formula; system; method; remark; Zn 2p3/2 binding energy (referenced to the vacuum level of the adsorbate-free surface, calibrated to one measured line) [eV]
hydroxylated wz-ZnO(0001) (5.6 μ-OH nm⁻²); "surface Zn atom (bonded to 4 O, and to O of the adsorbate; 1.1 Å below the adsorbate-free surface's top heavy atom; one of 2 alike) beside the adsorbed product of the step OH* + EtOH → OEt* + H2O, at a coverage of 0.92/nm²"; HSE06 ΔSCF on r2SCAN+rVV10 geometries; "the slab has an unscreened polarization field; the slab's own field lowers the top's lines by roughly 0.2 eV against the substrate's; its calibration, in a metal, may not carry over; the product may have lower forms"; 1024.56